EV93 run on BaAl2S4 (P4/nbm), neutral Al vacancy (site 1 of 2), 28-atom cell finished: M_tot per cell = 1 μB, largest on-site spin moment = 0.284 μB
HSEsol run on Zr3As2, (001) film, about 10 Å thick, with Ti for the outermost Zr finished: magnetic moment = 0.18 Bohr magnetons per atom